{"formula": "bare Ru(0001) versus amorphous SiO2 with 4.1 OH per nm²", "case": "initial uptake of MoCl5 after the inhibitor butanal (100 Pa; a full layer wherever it stays), precursor at 10 Pa", "xc": "transition-state theory on r2SCAN+rVV10 (no better than guessing on published processes)", "remark": "this method missed its lab check on sticking probabilities; first steps on ideal surfaces, not a film's selectivity; one patch of a glass that a learned potential made; the slab has a lower form; this approach missed its lab check on selectivity; uptake on Ru(0001) is rough; uptake on SiO2 may be too low", "log10 of the uptake rate ratio of Ru(0001) to SiO2 at 250 °C": 1.0, "log10 of the uptake rate ratio of Ru(0001) to SiO2 at 400 °C": 1.8, "log10 of the uptake rate ratio of Ru(0001) to SiO2 at 550 °C": 2.2}